Task: estimate the r2SCAN ΔSCF on r2SCAN+rVV10 geometries result for a surface Si atom (bonded to 4 O; 1.0 Å below the surface's top heavy atom; one of 7 alike) of α-quartz SiO$_2$(0001) with a geminal silanol density of 9.7 nm⁻² (remark: its lab check passed, but had no case like this).
Answer: core-level Si 2p3/2 binding energy (from the vacuum level, calibrated to one measured line) 108.69 eV, core-level Si 2p3/2 binding-energy shift (relative to the substrate's own line) 0.00 eV, initial-state part of the Si 2p3/2 shift (relative to the substrate's own line) -0.21 eV and final-state (screening) part of the Si 2p3/2 shift (relative to the substrate's own line) 0.21 eV

Q: What does PBEsol ΔSCF on r2SCAN+rVV10 geometries give for a surface Si atom (bonded to 3 Si, and to O of the adsorbate; level with the adsorbate-free surface's top heavy atom) beside reacted acetic acid (turned into C2H5O2 (with H from the slab, on Si)) on (111) face of silicon whose topmost atoms each carry a single hydrogen atom (surface coverage 0.87 nm⁻²) (remark: other products may be lower)?
A: The core-level Si 2p3/2 binding energy (from the vacuum level of the adsorbate-free surface, calibrated to one measured line) is 104.82 eV and the core-level Si 2p3/2 binding-energy shift (relative to the substrate's own line) is 0.69 eV.

Task: estimate the PBEsol ΔSCF on r2SCAN+rVV10 geometries result for a Si atom (in C6H15O3Si; bonded to 3 O, and to N of the surface) of the adsorbed product of the step N-H* + Si(OEt)4 → N-Si(OEt)3* + EtOH on NH$_2$/NH-terminated β-Si$_3$N$_4$(0001) with 6.0 NH$_2$ nm⁻² and 6.0 NH nm⁻² (surface coverage 0.67 nm⁻²) (remark: its lab check passed, but had no case like this; the product may have lower forms).
Answer: core-level Si 2p3/2 binding energy (from the vacuum level of the adsorbate-free surface, calibrated to one measured line) 105.91 eV and core-level Si 2p3/2 binding-energy shift (relative to the substrate's own line) 1.36 eV

Q: What does r2SCAN ΔSCF on r2SCAN+rVV10 geometries give for a surface Si atom (bonded to H, 4 Ni and Si, and to Al of the adsorbate; 0.1 Å below the adsorbate-free surface's top heavy atom) beside intact adsorbed AlH3(NMe3) on clean (010)-oriented NiSi surface (Pnma convention, b shorter than a and c) (surface coverage 0.89 nm⁻²) (remark: its lab check passed, but had no case like this; the thin slab distorts; the surface is metastable, as it has a lower form; at best metastable, as a reacted form is lower)?
A: The core-level Si 2p3/2 binding energy (from the Fermi level, calibrated to one measured line) is 99.75 eV, the core-level Si 2p3/2 binding-energy shift (relative to the substrate's own line) is 0.18 eV, the initial-state part of the Si 2p3/2 shift (relative to the substrate's own line) is 0.14 eV and the final-state (screening) part of the Si 2p3/2 shift (relative to the substrate's own line) is 0.04 eV.